Computed values

With WC, we obtain for KFe2BiAs (space group I4mm, #107) (+0.75% biaxial strain parallel to (100)) a net magnetic moment of 0.8 μB per atom.
Calculations on PtFe (space group R-3m, #166) (-3% biaxial strain parallel to (0001)) with WC (remark: not the ground state; doubtful: it includes the strain energy of another functional's geometry) yield an energy relative to the unstrained cell of 47.55 meV/atom.